DFT results

C20H24CuN18O8 (space group P-1) was studied in r²SCAN+rVV10, where its formation energy relative to the convex hull equals 383 meV per atom, its atomisation energy per atom equals 4.63 eV/atom and its density equals 1.73 g/cm^3.